When ZnGeHf2O6 in R3 is calculated with MACE-MPA-0 (machine-learned potential), the highest zone-centre vibration of the computed cell is 759.2 cm⁻¹.
When the hexagonal delafossite ScCuO2(11-20) surface (6.5 Å film) is calculated with r²SCAN+D3(BJ), the ionization energy is 4.32 eV.
When FeB-type titanium monosilicide is calculated with LDA, the density of states within about 0.2 eV of the Fermi level is 0.288 states/eV per atom.
We ran GGA-PBE on the BeCdSn2P4(100) surface in I-4 (11.3 Å film) and found that its ionization energy is 4.88 eV.
We ran r²SCAN+D3(BJ) on a neutral Sb vacancy defect (next to 2 Se and 4 Te) in Sb4Se3Te3 in P-1 (30-atom cell, from the pure elements) (remark: doubtful) and found that its formation energy is 1.45 eV.
When a neutral Ga vacancy defect in CuAu-ordered InGaSb2 (32-atom cell, from the pure elements) is calculated with PET-OMat-S (machine-learned potential), the formation energy is 1.87 eV.
We ran GGA-PBEsol on a neutral Si interstitial in GeSiO4 in C2221 (24-atom cell, from the pure elements) and found that its formation energy is 2.56 eV.
We ran GGA-PBE on CdMnTe2 in Cmmm and found that its lattice constant a is 8.460 Å, its lattice constant b is 11.99 Å and its lattice constant c is 4.199 Å.
We ran r²SCAN+D3(BJ) on a nanosheet of ZnGeCl6 in C2 (1 layer) and found that its cleavage energy is 0.19 J/m2.
When a Cl substitutional in trigonal selenium (1 in 27) is calculated with PBE+D3(BJ) (remark: doubtful), the substitution energy is 0.26 eV.
When the HfTi2N3(10-10) surface in P-3m1 (5.3 Å film) is calculated with GGA-PBEsol, the work function is 4.12 eV.
We ran GGA-PBE on Zn incorporated on the Ni sublattice (site 1 of 2) in InSbNi2O6 in R3 (25% Zn) (remark: not the ground state) and found that its net spin moment of the cell is 6 μB and its largest spin moment on one atom is 1.579 μB.
When Cr substituting for Ge (4-fold site) in Ge2SiN4 in R3m (1 in 8) is calculated with GGA-PBEsol, the net spin moment of the cell is 1.999 μB and the largest spin moment on one atom is 1.807 μB.
When Ge4Te3Se in R3m is calculated with r²SCAN, the formation energy is -0.05 eV/atom.
We ran GGA-PBEsol on the NiCu5(110) surface in P4/mmm (3.6 Å film) and found that its density of states within about 0.2 eV of the Fermi level is 0.788 states/eV per atom.
We ran GGA-PBEsol on the Ce2Cu3Zn(010) surface in Cm (4.4 Å film) and found that its surface energy is 1.40 J/m2.
When rutile magnesium fluoride in P42/mnm is calculated with PBE+D3, the calculated widest gap near the Fermi level is 7.118 eV and the calculated gap between filled and empty levels is 7.118 eV. As measured, it has an optical gap of 11.8 eV (single crystal, approximate one-photon absorption edge).
When a (001) thin film of rubidium fluoride (about 11 Å thick, with Ag for the outermost Rb) is calculated with HSE, the calculated band gap is 3.73 eV.
We ran RPBE on the Ga3NSb2(100) surface in I-4m2 (5.8 Å film) and found that its calculated band gap is 0.00 eV.
When Ta2Nb2BC in P-3m1 is calculated with PET-OMAD-S (machine-learned potential), the elastic constant C44 is 61.36 GPa, the Poisson's ratio (Hill average) is 0.320, the longitudinal speed of sound in a polycrystal is 5.208 km/s, the transverse speed of sound in a polycrystal is 2.681 km/s and the elastic Debye temperature is 370.2 K.
When a sheet of MgPbO2 in P4mm (1 layer) is calculated with rev-vdW-DF2, the calculated band gap is 2.08 eV.
We ran MACE-MPA-0 (machine-learned potential) on a neutral Se self-interstitial in WMoSe4 in P-6m2 (24-atom cell, from the pure elements) (remark: doubtful: it includes the strain energy of another functional's geometry) and found that its formation energy is 2.80 eV.
When Sc3In2GaN6 in C2/m is calculated with r²SCAN (remark: doubtful), the hole mass (harmonic mean over directions) is 0.431 m_e.
We ran GGA-PBEsol on the TaNbCS(010) surface in Imm2 (4.7 Å film) and found that its surface energy is 2.66 J/m2.